- atomic Cl adsorbed on the Al/Cu-terminated (001) surface of η2-CuAl (axis setting b < c < a), A = 1.23 nm²: RPBE//rev-vdW-DF2 (remark: not checked against measurements; the surface itself rearranges; may be far too high, as forms that rebuild the surface were set aside) average formation energy per adsorbed species at 10.6 per square nanometre, relative to Cl2 in the gas phase -1.61 eV
- adlayer of acac on Al/Cu-terminated θ-CuAl2(101), 1.88 nm² cell, acac: acetylacetonate: RPBE//rev-vdW-DF2 (remark: not checked against measurements; at best metastable in rev-vdW-DF2; lies above a mixture of thinner and denser layers in rev-vdW-DF2) mean energy of formation per adspecies at a surface density of 2.7 nm⁻², relative to CH4(g), H2O(g) and H2(g) 5.60 eV